## intermetallic Ni4PtIn in F-43m, no. 216
r²SCAN results
per-atom electron population of the occupied Ni(3d) states: 8.9
barycentre of the filled part of the Ni 3d band referenced to the Fermi energy: -1.85 eV
per-atom electron population of the occupied Pt(5d) states: 9.1
barycentre of the filled part of the Pt 5d band referenced to the Fermi energy: -3.36 eV
per-atom electron population of the occupied In(5s) states: 1.2
barycentre of the filled part of the In 5s band referenced to the Fermi energy: -7.29 eV